| compound | symmetry | case | theory | result |
|---|---|---|---|---|
| MgRh4Zn3 | P4/mmm | - | r2SCAN | modulus of elasticity in shear 77 GPa; Young's modulus E 201 GPa |
| Ti2Cd3C | P63/mmc | - | r2SCAN | net magnetic moment μ 0.00 μ_B/atom |
| copper beryllium sulfide (Cu$_2$Be$_3$S$_4$) | P$\bar{4}$3m | - | PBE | volume per atom 15.2 A^3/atom |
| cesium silver gallium bromide (Cs$_2$AgGaBr$_6$) | P2$_1$/m | - | r2SCAN+rVV10 | net magnetic moment μ 0.00 μ_B/atom |
| BaCoMnOS2 | P21/m | transition: Néel | r2SCAN fit to orders, mean field | mean-field Néel temperature T_N from energy mapping 836 K |
| Sr$_2$Mn$_2$As$_2$O | P$\bar{4}$m2 | - | r2SCAN | max. atomic moment 3.86 Bohr magnetons; saturation magnetization 0.00 T; FM stabilisation energy against the most favourable competing order -499 meV per magnetic atom |
| MnBO3 | C2/c | - | r2SCAN | calculated band gap E$_g$ 0.75 eV |
| manganese chromium selenide (Mn$_2$CrSe$_3$) | P6$_3$/mcm | - | HSE06 | calculated smallest direct gap 1.13 eV |
| Lu2B3 | R-3m | - | r2SCAN | modulus of elasticity in shear 80 GPa; Young's modulus E 201 GPa |
| SbOF (antimony(III) oxide fluoride) | Pca2$_1$ | - | an optimally tuned hybrid (PBE-based) | optimally tuned α$_{SR}$ 23.1 %; spread of the Wannier function used for tuning 1.06 Å² |
| CdGa$_2$Te$_2$Se$_2$ | C2 | - | r2SCAN | volumetric mass density 5.35 g/cc; decomposition energy ΔE$_d$ (compound minus competing phases) 10 meV/atom |
| BiO2 | P42/mnm | - | r2SCAN | net magnetic moment μ 0.00 μ_B/atom |
| cesium sodium indium telluride (Cs$_2$Na$_3$InTe$_4$) | C222 | - | PBE | net magnetic moment μ 0.00 μ_B/atom |
| LuSbTe | P4/nmm | - | r2SCAN | bulk modulus 67 GPa |
| potassium lithium bromide (KLi$_4$Br$_5$) | Cc | - | r2SCAN+rVV10 | volumetric mass density 2.80 g/cc; E$_{coh}$ per atom 3.21 eV atom⁻¹ |
| strontium niobium nitride (Sr$_2$NbN$_3$) | Cmc2$_1$ | - | r2SCAN | volume per atom 18.8 A^3/atom |
| lead gallium tantalum oxide (PbGaTaO$_6$) | P312 | - | r2SCAN+rVV10 | calculated band gap E$_g$ 1.84 eV |
| La$_3$Al$_4$ intermetallic | Immm | - | r2SCAN | net magnetic moment μ 0.00 μ_B/atom |
| orthorhombic LaFeO3 | Pnma | - | r2SCAN | O-p weight at the VB edge 63 % |
| Th$_7$C$_3$O$_2$ | Immm | - | r2SCAN | volume per atom 21.2 A^3/atom |
| KMgBi intermetallic | P4/nmm | - | PBE | volume per atom 34.5 A^3/atom |
| NbCoGe | P4/nmm | - | r2SCAN | modulus of elasticity in shear 99 GPa; Young's modulus E 256 GPa |
| niobium cobalt boride (NbCoB) | P$\bar{6}$2m | - | r2SCAN | volumetric mass density 8.19 g/cc; decomposition energy ΔE$_d$ (compound minus competing phases) 9 meV/atom; E$_{coh}$ per atom 6.34 eV atom⁻¹; Fermi-level density of states 0.34 per eV per atom |
| CuZrF$_6$ (copper(II) hexafluorozirconate) | I4/m | - | PBEsol | frontier d-electron bandwidth W 0.59 eV; magnitude of the largest tight-binding hopping matrix element of the frontier d bands 0.070 eV; spread of the on-site energies of the frontier d orbitals 0.15 eV |